DFT results

| compound | space group | case | theory | result |
|---|---|---|---|---|
| In2Te3 | P21/m | on the lattice of Sc2Te3 | r2SCAN | frequency of the lowest Γ-point optical mode (negative values denote imaginary frequencies) 19.55 1/cm |
| Bi2OS2 | P4/nmm | +3% (001) biaxial strain, out-of-plane dimension fixed | r2SCAN+D3(BJ) | frequency of the lowest Γ-point optical mode (negative values denote imaginary frequencies) -102.3 1/cm |
| At2CsFr | P4/mmm | +1.6% (001) biaxial strain, out-of-plane dimension fixed | r2SCAN | frequency of the lowest Γ-point optical mode (negative values denote imaginary frequencies) 26.39 1/cm; mean electronic dielectric constant ε∞ 3.373; n_avg (long-wavelength limit, mean over directions) 1.837; linear birefringence (e-ray index minus o-ray index) -0.001 |
| TiAg2 | P4/nmm | - | PBEsol | frequency of the lowest Γ-point optical mode (negative values denote imaginary frequencies) 61.58 1/cm |